First-principles data

hexagonal Ni7Pt2 (#189) by DFT (PBEsol) -> energy of formation 0.1 eV/atom